LDA predicts that the (001) surface of P-containing Si at a relative Sb chemical potential of −0.55 eV has a surface free energy of 1.03 J m-2, a clearing chemical potential of -0.909 eV and a distance to the nearest boundary in the phase diagram of 0.36 eV.